Within GGA-PBE, the trigonal InGaNAs(11-20) surface [P3m1, no. 156] (7.6-Å-thick slab) is found to have an IP of 5.08 eV.

Within GGA-PBE, the rhombohedral ordered Sn<sub>0.5</sub>Ge<sub>0.25</sub>Si<sub>0.25</sub>(11-20) surface [R3m, no. 160] (6.5-Å-thick slab passivated with hydrogen) is found to have an IP of 4.70 eV.

A free-standing 2D crystal of ScSb<sub>2</sub>Se<sub>4</sub>Br was studied in GGA-PBEsol, where its IP equals 5.23 eV.

the trigonal ordered In<sub>0.5</sub>Ga<sub>0.5</sub>Sb(11-20) surface [P3m1, no. 156] (6.7-Å-thick slab) was studied in HSEsol, where its IP equals 5.34 eV.